Simulation summary

We ran optB88-vdW//rev-vdW-DF2 on the dissociation of adsorbed CH$_{3}$CH$_{2}$I into adsorbed C$_{2}$H$_{5}$ and I on the Rh(111) surface precovered with 1.9 MeCp ligands per nm² (1.57 nm² cell) (remark: the same calculation in rev-vdW-DF2 missed its lab check on clean surfaces' barriers) and found that its forward activation barrier from the adsorbed reactant is 0.35 eV and its activation energy of the reverse reaction from the separately adsorbed products is 1.68 eV.